DFT results

RPBE-D3//r2SCAN+rVV10 predicts that CO adsorbed on GaAs(100)-(2×2), ending in As dimers with one H each (coverage 0.78 per nm², intact) (remark: not checked against measurements) has a ΔE_ads (negative means binding) of -0.20 eV.
r2SCAN predicts that v(O)-mediated S(O) diffusion in ferroelectric orthorhombic HfO₂ (path: the lowest for long-range travel along one line, charge 0) (remark: a rival form or path lies close; not checked against measurements) has an activation energy for migration under hydrostatic strain, volume change +1.5% of 2.587 eV, a hopping barrier for (001) biaxial strain of -2% of 3.016 eV, a hopping barrier for (001) biaxial strain of +2% of 2.593 eV, an Em under [100] uniaxial stress at -1% strain of 2.836 eV and an Em under [100] uniaxial stress at +1% strain of 2.817 eV.
optB88-vdW on rev-vdW-DF2 geometries predicts that an ordered monolayer of the thiol C6H6S (R-SH → RS* + ½ H2, R = phenyl) on bare θ-TaN(0001), ending in Ta (4.48 molecules per nm², 2 per cell) (remark: not checked against measurements; the uncoated surface has a lower, rebuilt form; a ring has leant over, and binds through its carbons) has a ΔE_rxn per molecule (vs uncoated surface + gas, negative if favourable) of -3.20 eV.
HSE06 gives a Se-on-C substitution in 4H-SiC (P6₃mc) (4H polytype, charge +1, spin 1/2, on the hexagonal site of C, about Cs symmetry, nucleus: Si with 3 C at 1.84 Å and 1 Se at 2.35 Å, with the most spin) (remark: the isotropic part lacks core polarization) a ²⁹Si principal hyperfine coupling constant (smallest in magnitude) of -30.4 MHz, a ²⁹Si A-tensor principal component of second-largest magnitude of -30.4 MHz and a largest-magnitude principal component of A(²⁹Si) of -130 MHz.
TASK gives C substituting for Si close to the interface between SiO₂ and 4H-SiC(11̄00) (1.3 Å into the 4H-SiC from interface 2, at a site bonded to 3 C + 1 O) (remark: one site in one model; one charge is only metastable; the same calculation in HSE06 missed its lab check) a trap energy ET − EV for the +1/0 transition, with EV of 4H-SiC of -0.50 eV, a trap energy ET − EV for the 0/-1 transition, with EV of 4H-SiC of 3.66 eV and a trap energy ET − EV for the 0/-2 transition, with EV of 4H-SiC of 3.24 eV.
RPBE predicts that sulfur grain boundary diffusion in fcc rhodium at the Σ9 (114)[11̄0] symmetric tilt GB (remark: the same calculation in r2SCAN missed its lab check) has a relative energy of substitutional S, referenced to the most stable S state there of 0.00 eV, a relative energy of the substitutional S–vacancy pair on Rh sites, referenced to the most stable S state there of 0.71 eV and a relative energy of the S interstitial or interstitialcy, referenced to the most stable S state there of 0.03 eV.
transition-state theory on rev-vdW-DF2//r2SCAN+rVV10 predicts that the reaction MeOH → OMe* + H* (dissociative adsorption) on m-WO₃(001) (clean) (1.08 nm² cell) (remark: r2SCAN+rVV10 missed its lab check on barriers; the saddle may be that of another motion) has a log₁₀ of the rate of crossing the barrier from the gas, per free site, in s⁻¹, at p = 1 Torr and T = 200 °C of 0.7, a log₁₀ of the rate of crossing the barrier from the gas, per free site, in s⁻¹, at p = 1 Torr and T = 300 °C of 0.8, a log₁₀ of the rate of crossing the barrier from the gas, per free site, in s⁻¹, at p = 1 Torr and T = 400 °C of 0.8, a log10 of the rate constant in s⁻¹ from the adsorbed state at 100 °C of -2.2, a log10 of the rate constant in s⁻¹ from the adsorbed state at 200 °C of 1.0 and a log10 of the rate constant in s⁻¹ from the adsorbed state at 300 °C of 3.1.
PW6B95-D3(BJ)//ωB97X-D3(BJ) gives the gas-phase protolysis IrCl(CO)3 + H2O2 → Ir(OOH)(CO)3 + HCl (remark: the same calculation in ωB97M-V missed its lab check on transition metals' reaction enthalpies) a ΔHr(T = 298 K) of 71.2 kJ mol⁻¹.
ωB97M-V/SMD//B3LYP-D4 with 12 explicit outer waters predicts that the dissociation of [Ru(C₂H₈N₂)₂(H₂O)₂]³⁺ into [Ru(C₂H₈N₂)₂(OH)(H₂O)]²⁺ and H⁺ in water (ligand, in any protonation state: ethylenediamine) (remark: this method missed its lab check; the method's mean absolute error on like measurements is 1.6 log units) has an acidity constant pK_a at 25 °C of 1.2 and a ΔG° of reaction at 25 °C of 7.0 kJ mol⁻¹.
detailed balance with unit sticking on RPBE//rev-vdW-DF2 gives the CH(SiH₃)CHCHCHCH ring adsorbed on Si/Ti-terminated Ti₅Si₃(0001) (remark: the same calculation in rev-vdW-DF2 missed its lab check on binding energies; the program warned about an electronic state; some starts fell apart, so it may be short-lived) a log10 of the desorption rate constant in s⁻¹ at 200 °C of 1.1, a log10 of the desorption rate constant in s⁻¹ at 300 °C of 4.0 and a log10 of the desorption rate constant in s⁻¹ at 400 °C of 6.1.
r2SCAN molecular dynamics gives the recoil ejection of In from the surface of bare (110)-oriented In₀.₅Ga₀.₅As surface (kick 50° from the outward normal at a random open azimuth to the In atom, which has 3 In-As bonds to the surface and lies 0.71 Å below the highest atom, 1.46 nm² cell at 0 K, one trajectory after a recoil of 9.646 eV) (remark: may be off, as the trajectory didn't conserve energy well) a normal kinetic energy of the In atom at 21.21 fs of 3.62 eV, a normal kinetic energy of the In atom at 40.77 fs of 3.13 eV, a normal kinetic energy of the In atom at 63.86 fs of 2.71 eV, a normal kinetic energy of the In atom at 87.7 fs of 2.44 eV, a normal kinetic energy of the In atom at 114.83 fs of 2.28 eV and a normal kinetic energy of the In atom at 139.7 fs of 2.27 eV.
HSE06 on r2SCAN geometries gives GaN:Hg (P63mc, [Hg] = 2.7×10²¹ cm⁻³, 6.25% of Ga sites) (periodic array of neutral dopants, at the undoped r2SCAN lattice, no spin-orbit coupling) (remark: not checked against measurements; one dopant per cell can't show mixed charge states) a number of free carriers per dopant atom in the host bands of 0.00.